Computed values

Within ωB97X-D3(BJ), the reactant complex of the gas-phase oxidative addition Rh(MeCp) + SiHCl3 → RhH(SiCl3)(MeCp) (on the triplet surface) is found to have a net spin population (α − β) on the first reactant moiety of 1.85.

Within ωB97X-D3(BJ), an intermediate of the gas-phase abstraction Ta(CH3)3Cl2 + SiCl3 → Ta(CH3)3Cl + SiCl4 (doublet, with both the old and the new bonds, off the path) is found to have a net spin population (α − β) on the first reactant moiety of 0.64.